[r²SCAN+rVV10] initially bare Cu(100), after adsorbing 3.9 I per nm², 1.01 nm² cell (remark: from a provisional projection): mean I-Cu ICOHP (added I bonded to 4 Cu) = -0.97 eV, mean I-Cu bond order ICOBI (added I bonded to 4 Cu) = 0.16